OH-terminated hexagonal La2O3(0001) at a coverage of 10.0 OH nm⁻², reaction Ru(tmm)(CO)3 → Ru(tmm)(CO)2* + CO (Ru(tmm)(CO)3 = tricarbonyl(trimethylenemethane)ruthenium) at a full inhibitor layer of butanethiol (bound by BuSH + OH* → C4H9S* + H2O; 5.8 per nm²), 1.20 nm² of surface per supercell by optB88-vdW//r2SCAN+rVV10 (remark: not checked against measurements; from a constrained structure, not a true saddle; the slab has a lower form; the surface has many forms, and lower ones may exist) -> transition-state energy referenced to the reactants at infinite separation 7.92 eV, activation energy Ea referenced to the adsorbed state 8.40 eV, ETS(inhibited) − ETS(uninhibited), each at its best site 7.27 eV